First-principles data

PBE+D3(BJ) run on NaP2BiSe6 (space group P21, no. 4) finished: calculated min. direct gap = 1.833 eV